DFT results

When a niobium-for-magnesium substitution in magnesium zinc selenide (MgZn₃Se₄) (P-43m) (chemically ordered alloy) is calculated with HSE06, the zero phonon line (electron capture at charge +2) is 2.01 eV, the relaxation energy (electron capture at charge +2) is 0.33 eV, the mean phonon energy (electron capture at charge +2) is 24 meV, the lower bound on the Huang Rhys factor (electron capture at charge +2) is 13.5, the classical barrier to nonradiative capture (electron capture at charge +2) is 2.17 eV and the emission peak if radiative (electron capture at charge +2) is 1.68 eV.
When a bromine-for-antimony substitution in Al₂AsSb (P-4m2) (chemically ordered alloy) is calculated with r²SCAN+rVV10 with HSE06 band edges, the zero phonon line (electron capture at charge +1) is 0.75 eV, the relaxation energy (electron capture at charge +1) is 0.95 eV, the mean phonon energy (electron capture at charge +1) is 15 meV, the lower bound on the Huang Rhys factor (electron capture at charge +1) is 65.1 and the classical barrier to nonradiative capture (electron capture at charge +1) is 0.01 eV.
When Cr on Sb's site in stibnite Sb2S3 (Pnma) (on the 4c site with 5 S neighbours at a mean 2.70 Å) is calculated with r²SCAN+rVV10 with HSE06 band edges (remark: this method missed its lab check on levels), the zero phonon line (hole capture at charge -1) is 1.38 eV, the relaxation energy (hole capture at charge -1) is 0.51 eV, the mean phonon energy (hole capture at charge -1) is 28 meV, the lower bound on the Huang Rhys factor (hole capture at charge -1) is 18.2, the classical barrier to nonradiative capture (hole capture at charge -1) is 0.37 eV and the emission width at 300 K (hole capture at charge -1) is 0.40 eV.
We ran r²SCAN with HSE06 band edges on a nickel-for-germanium substitution in alpha-quartz GeO₂ (remark: this method missed its lab check on levels) and found that its zero phonon line (electron capture at charge 0) is 2.86 eV, its relaxation energy (electron capture at charge 0) is 0.68 eV, its mean phonon energy (electron capture at charge 0) is 89 meV, its lower bound on the Huang Rhys factor (electron capture at charge 0) is 7.6, its classical barrier to nonradiative capture (electron capture at charge 0) is 1.76 eV and its emission width at 300 K (electron capture at charge 0) is 0.60 eV.
When a tin-for-selenium substitution in magnesium zinc selenide (MgZn₇Se₈) (F-43m) (ordered alloy, 16e, Zn×4 at 2.47 Å on average) is calculated with DD-RSH-CAM, the zero phonon line (hole capture at charge 0) is 1.64 eV, the relaxation energy (hole capture at charge 0) is 0.37 eV, the mean phonon energy (hole capture at charge 0) is 23 meV, the lower bound on the Huang Rhys factor (hole capture at charge 0) is 16.3, the classical barrier to nonradiative capture (hole capture at charge 0) is 1.07 eV and the emission peak if radiative (hole capture at charge 0) is 1.26 eV.
When a barium-for-boron substitution in c-AsB is calculated with r²SCAN with HSE06 band edges (remark: this method missed its lab check on levels), the zero phonon line (hole capture at charge -1) is 1.04 eV, the relaxation energy (hole capture at charge -1) is 0.15 eV, the mean phonon energy (hole capture at charge -1) is 37 meV, the lower bound on the Huang Rhys factor (hole capture at charge -1) is 4.1, the classical barrier to nonradiative capture (hole capture at charge -1) is 1.28 eV and the emission width at 300 K (hole capture at charge -1) is 0.23 eV.
We ran r²SCAN with HSE06 band edges on interstitial Pd in zinc-blende ZnSe (F-43m) (remark: a lower state may be missing) and found that its zero phonon line (electron capture at charge +1) is 1.62 eV, its relaxation energy (electron capture at charge +1) is 0.45 eV, its mean phonon energy (electron capture at charge +1) is 16 meV, its classical barrier to nonradiative capture (electron capture at charge +1) is 0.76 eV and its emission width at 300 K (electron capture at charge +1) is 0.36 eV.
When a cadmium-for-yttrium substitution in YAG (Al₅O₁₂Y₃) is calculated with DD-RSH-CAM (remark: this method missed its lab check on levels), the zero phonon line (electron capture at charge 0) is 5.88 eV, the relaxation energy (electron capture at charge 0) is 1.51 eV, the mean phonon energy (electron capture at charge 0) is 65 meV, the lower bound on the Huang Rhys factor (electron capture at charge 0) is 23.2, the classical barrier to nonradiative capture (electron capture at charge 0) is 3.15 eV and the emission peak if radiative (electron capture at charge 0) is 4.37 eV.
We ran HSE06 on a rhodium-for-aluminum substitution in gallium aluminum antimonide (GaAlSb₂) (P-4m2) (chemically ordered alloy) (remark: a lower state may be missing) and found that its zero phonon line (hole capture at charge -1) is 0.63 eV, its relaxation energy (hole capture at charge -1) is 0.14 eV, its mean phonon energy (hole capture at charge -1) is 17 meV, its lower bound on the Huang Rhys factor (hole capture at charge -1) is 8.1, its classical barrier to nonradiative capture (hole capture at charge -1) is 0.45 eV and its emission peak if radiative (hole capture at charge -1) is 0.49 eV.
When interstitial Ar in wurtzite BeO (P63mc) is calculated with r²SCAN with HSE06 band edges (remark: the carriers may be the host's own; a lower state may be missing; an unsure finite-size correction; the guest may have taken a host atom's site), the zero phonon line (electron capture at charge +2) is 5.76 eV, the relaxation energy (electron capture at charge +2) is 4.10 eV, the mean phonon energy (electron capture at charge +2) is 144 meV, the lower bound on the Huang Rhys factor (electron capture at charge +2) is 28.5 and the classical barrier to nonradiative capture (electron capture at charge +2) is 0.17 eV.
We ran r²SCAN+rVV10 with HSE06 band edges on the phosphorus interstitial in galena (PbS) (remark: a lower state may be missing; this method missed its lab check on levels) and found that its zero phonon line (electron capture at charge 0) is 0.50 eV, its relaxation energy (electron capture at charge 0) is 0.22 eV, its mean phonon energy (electron capture at charge 0) is 20 meV, its classical barrier to nonradiative capture (electron capture at charge 0) is 0.09 eV and its emission width at 300 K (electron capture at charge 0) is 0.26 eV.
When B on Te's site in Mg3CdTe4 (P-43m) (an ordered alloy) is calculated with r²SCAN+rVV10 with HSE06 band edges, the zero phonon line (electron capture at charge 0) is 1.42 eV, the relaxation energy (electron capture at charge 0) is 0.36 eV, the mean phonon energy (electron capture at charge 0) is 27 meV, the lower bound on the Huang Rhys factor (electron capture at charge 0) is 13.8, the classical barrier to nonradiative capture (electron capture at charge 0) is 0.76 eV and the emission width at 300 K (electron capture at charge 0) is 0.34 eV.